1. BBr2OH + H2O → BBr(OH)2 + HBr (gas-phase protonolysis): ωB97X-D3(BJ) interatomic distance R(B-O) of the newly created bond in the first product 1.35 angstrom, BO_Mayer(B–O) of the new bond in product 1 1.50, Hirshfeld partial charge on the B atom of the first product 0.26 e, length of the newly formed H–Br bond in the second product 1.42 angstrom, Mayer bond index for the H-Br bond formed in the second product 0.99
2. one Cl atom replacing one O atom in amorphous In-Ga-Zn oxide (In:Ga:Zn atomic ratio 1:4:1), at the position of a host O atom formerly bound to Ga (1.83 Å), Ga (1.92 Å) and Ga (2.15 Å): HSE06 (relaxed in HSE06) (remark: a learned potential made the glass; not checked against measurements; one site in one model) Fermi level, counted upwards from the conduction band minimum, at which the ion takes two electrons and parts into a neutral O vacancy and a distant ion (charge +1) 0.41 eV
3. SiHCl3* dissociation into SiHCl2* and Cl* on the Si-terminated (112) surface of tetragonal MoSi2 with 5.6 preadsorbed I atoms per nm², cell cross-section 1.24 nm^2: RPBE//rev-vdW-DF2 (remark: not checked against measurements; the surface itself rearranges; the layer rearranges into a higher form than its reference, and a lower one may exist; the search may have missed a lower arrangement of the layer) energy change of the surface reaction, each species adsorbed on its own 2.06 eV
4. atomic I adsorbed on Ru(0001) precovered with 1.3 cod per nm², 1.59 nm² cell, cod: 1,5-cyclooctadiene: rev-vdW-DF2 nearest surface Ru distance from adsorbate I 2.73 angstrom
5. low-cristobalite SiO2(101) carrying 2.4 TMS-capped sites (OSiMe3) and 2.4 OH per nm², reaction O-H* + ZnEt2 → O-ZnEt* + C2H6 (first ligand exchange), slab area 1.63 nm² per cell: HSE06-D3(BJ)//r2SCAN+rVV10 theoretical initial band gap Eg of the thin slab with its surface states 6.73 eV, vacuum-referenced highest occupied level of the unreacted slab -7.51 eV, E_LUMO of the slab vs. vacuum (before the step) -0.79 eV, theoretical energy gap of the thin slab including surface states at the reaction's saddle point 5.72 eV, theoretical gap between the highest occupied and lowest unoccupied levels of the reacted thin slab (surface states included, any gaseous product removed) 6.22 eV, vacuum-referenced highest occupied level of the reacted slab once any volatile product has desorbed -7.02 eV
6. amorphous oxide with a metal composition of In:Ga:Zn = 1:1:4, Zn atom (bonded to 4 O; 3.55 Å from the defect) at an O vacancy with one H 3.6 Å away (charge -1; as H on metal; the missing O was bonded to 2 In and 2 Zn; the metals nearest to the vacant site are In at 1.8 Å, In at 2.1 Å, Zn at 2.3 Å, Zn at 2.4 Å and In at 3.5 Å): r²SCAN (remark: such values missed their lab check; a learned potential made the glass; it may ionize in a larger cell; metals trap two of the electrons, and in HSE06 such forms are almost never as stable as charge +1) ⁶⁷Zn C_Q 12.3 MHz, quadrupole asymmetry parameter η 0.78
7. intermediate in the gas-phase reaction Si(OCH3)3(CH2CH2CH3) + Si(OH)(OSiH3)3 → Si(OH)(OCH3)2(CH2CH2CH3) + Si(OCH3)(OSiH3)3, singlet, with both the old and the new bonds; second reactant: a molecular model of a lone silanol; surface modeled: silica: ωB97X-D3(BJ) Si-O distance (shorter bond that the reaction breaks) 1.84 Å, Si-O Mayer bond order (shorter bond that the reaction breaks) 0.80, Si-O distance (longer bond that the reaction breaks) 1.85 Å, Si-O Mayer bond order (longer bond that the reaction breaks) 0.62, r(Si–O) for the shorter of the bonds formed in the reaction 1.77 angstrom, Mayer bond order (MBO) of the shorter Si–O bond made in the reaction 0.74
8. the gas-phase addition W((CH3)3CN)2(N(CH3)2)2 + H2 → WH((CH3)3CNH)((CH3)3CN)(N(CH3)2)2: transition-state theory with Eckart tunneling on ωB97M-V//ωB97X-D3(BJ) (remark: not checked against measurements; may be far slower at low pressure) log₁₀ of the rate coefficient in cm³ molecule⁻¹ s⁻¹ at 100 °C in the high-pressure limit -33.3, log₁₀ of the rate coefficient in cm³ molecule⁻¹ s⁻¹ at 200 °C in the high-pressure limit -29.2, log₁₀ of the rate coefficient in cm³ molecule⁻¹ s⁻¹ at 300 °C in the high-pressure limit -26.3, log₁₀ of the rate coefficient in cm³ molecule⁻¹ s⁻¹ at 400 °C in the high-pressure limit -24.3